{"formula": "CoPdTe4", "sg": "P2/m, No. 10", "xc": "DFT (LDA)", "minimum distance from Co to its nearest neighbors [angstrom]": 2.498, "d_max from Co to its first coordination shell [angstrom]": 2.524}
{"formula": "Co2Ni2Al3", "sg": "R-3m, No. 166", "xc": "DFT-PBEsol", "remark": "doubtful", "minimum distance from Co to its nearest neighbors [angstrom]": 2.452}